Simulation summary

r2SCAN run on La₃RhPdPtSn₃ in No. 174 finished: Pd 4d orbital occupancy per atom = 9.2, DOS-weighted average of E − EF over occupied Pd 4d states = -3.28 eV, Pt 5d orbital occupancy per atom = 8.9, DOS-weighted average of E − EF over occupied Pt 5d states = -3.41 eV, Sn 5s orbital occupancy per atom = 1.3, DOS-weighted average of E − EF over occupied Sn 5s states = -7.44 eV
r2SCAN run on VPd₅Au₂ in No. 139 finished: volume = 15.4 Å³/atom